Compound & Space group & Method & Remark & Spin magnetic moment μ_S on the tungsten atom [Bohr magnetons] \\
\hline
WTe2 & Pmn21 & SCAN & - & 0.00 \\
violet tungsten oxide & P2/m & HSEsol & - & 0.07 \\
monoclinic tungsten dioxide & - & r2SCAN0 & - & 0.29 \\
β-tungsten oxide (W10O29) & - & PBE+D3 & D3 may have made this false & 0.00 \\